amorphous form of InGaZnO$_4$, Ga atom (bonded to 4 O at 1.79 to 1.90 Å), undefected host, quenched structure no. 4
functional: r2SCAN with semicore states
remark: such values missed their lab check; a learned potential made the glass
C_Q(⁷¹Ga): -26.6 MHz

S substituting for Ni at the (110) twin boundary in MnP-type NiSi, one solute atom per 0.68 nm²
functional: RPBE
remark: not checked against measurements; the fracture surfaces are metastable
Rice-Wang change in cleavage work per impurity atom (negative when embrittling), impurity left in place on cleavage: -2.02 eV

gas-phase protolysis Pt(CH3)2(cod) + HCl → Pt(CH3)(cod)Cl + CH4, cod: 1,5-cyclooctadiene
functional: ωB97M-V//ωB97X-D3(BJ)
quantum tunnelling correction factor at 100 °C from the Eckart model for the highest transition state: 2.2
quantum tunnelling correction factor at 200 °C from the Eckart model for the highest transition state: 1.6
quantum tunnelling correction factor at 300 °C from the Eckart model for the highest transition state: 1.4
quantum tunnelling correction factor at 400 °C from the Eckart model for the highest transition state: 1.3

a-In-Ga-O (cation ratio In:Ga = 3:1), O atom (bonded to 3 In; to 3 In and 1 Ga without the defect; 2.68 Å from the defect) at an O vacancy (charge +2; the missing O was bonded to 4 In; nearest metals In at 2.4 Å, In at 2.5 Å, In at 2.6 Å, In at 3.1 Å and In at 3.2 Å)
functional: r²SCAN
remark: such values missed their lab check; a learned potential made the glass; includes a lasting rearrangement of the glass
oxygen-17 quadrupolar coupling C_Q: 3.34 MHz
η$_Q$: 0.68